[TeOCl(OH)2(H2O)]⁻(aq), distorted square pyramidal, singlet by ωB97M-V/SMD//B3LYP-D4 with no outer waters → intrinsic atomic orbital charge on Te 1.97 e, intrinsic atomic orbital charge on the Cl ligand -0.79 e, mean intrinsic atomic orbital charge per hydroxide ligand -0.54 e, intrinsic atomic orbital charge on the oxo ligand -1.15 e, intrinsic atomic orbital charge on the water ligand 0.05 e, intrinsic atomic orbital charge on the most positive H 0.417 e